Simulation summary

PBEsol gives Y4TiP5 in I4/m, tetragonal a volume of 20.4 Å³ per atom.
PBEsol+DMFT predicts that Mn2CoS2O4 in Cm (-0.8% uniaxial strain along [010]) has a calculated band gap of 0.00 eV.
r2SCAN predicts that HfMnIrSn in F-43m, cubic has a formation energy of -0.40 eV per atom.
r2SCAN gives FePdSb in P4/nmm, tetragonal (FM configuration) a volume of 17.1 Å³ per atom.
LDA predicts that Cu2CdGeSeS3 in P1 has a hole mass (harmonic mean over directions) of 0.226 m_e.
r2SCAN predicts that Fe3AlGe2 in P6/mmm, hexagonal (ferromagnetic) (remark: doubtful) has a volume of 14.6 Å³ per atom.
LDA predicts that Ta6Pd7 in R-3m, rhombohedral (at the lattice parameters of Ta6Ni7) has a density of states within about 0.4 eV of the Fermi level of 0.782 states/eV per atom.
LDA gives BaAlGeH in P3m1, trigonal (+1.5% strain along the [0001] axis, no transverse cell relaxation) a hole mass (harmonic mean over directions) of 0.572 m_e, an energy relative to the unstrained cell of 0.775 meV/atom and a uniaxial stress, positive in tension of 0.946 GPa.
EAM (force field) gives Fe2Ni in P-3m1, trigonal a volume of 11.6 Å³ per atom.
PBEsol gives Pt3CuZn4 in Cmcm a formation energy of -0.46 eV per atom.
r2SCAN gives Y5LiIn4 in P4/mmm, tetragonal (under uniaxial strain of +1.6% in the [100] direction) a calculated band gap of 0.00 eV.
PBEsol gives W2IrPtNi2 in P4mm, tetragonal an elastic constant C44 of 159.2 GPa, a Poisson's ratio (Hill average) of 0.317, a longitudinal speed of sound in a polycrystal of 5.030 km/s, a transverse speed of sound in a polycrystal of 2.602 km/s and an elastic Debye temperature of 363.9 K.
MACE-MPA-0 (machine-learned potential) gives Mg2GeS4 in P-3m1, trigonal an elastic constant C44 of 23.34 GPa, a Poisson's ratio (Hill average) of 0.306, a longitudinal speed of sound in a polycrystal of 5.535 km/s, a transverse speed of sound in a polycrystal of 2.927 km/s and an elastic Debye temperature of 353.1 K.
r2SCAN+rVV10 predicts that InB3N3Sb in P3m1, trigonal has a density of states within about 0.2 eV of the Fermi level of 0.089 states/eV per atom.
PBEsol+D3(BJ) gives SrCuTeO6 in P-31m a density of states within about 0.4 eV of the Fermi level of 0.385 states/eV per atom, a spin polarisation near the Fermi level of 21.08 % and a largest spin moment on one atom of 0.157 μB.
PET-MAD-S 1.6 (machine-learned potential) gives Mg2RhAl3 in R-3m (at 5 GPa) a volume of 15.8 Å³ per atom.